Computed values

Hf4RhZn (P4/mmm)
functional: TPSS
mean density of states in a window of roughly ±0.2 eV centred on E_F: 0.631 states/eV per atom